First-principles data

Q: What does DFT (PBEsol) give for FePd3Ni4 (I4/mmm) (remark: without LO-TO splitting)?
A: The ω_max(Γ) is 270 cm-1.

Q: What does HSE06 hybrid DFT give for NaHSe (P2_1/m) (remark: without LO-TO splitting)?
A: The ω_max(Γ) is 2366 cm-1.

Task: estimate the DFT (PBEsol) result for MoCo2Ni (P4/mmm) (remark: without LO-TO splitting).
Answer: ω_max(Γ) 252 cm-1

Q: What does PET-OMat-S (machine-learned potential) give for Mg4Ni3In (P4/mmm) (remark: without LO-TO splitting)?
A: The ω_max(Γ) is 321 cm-1.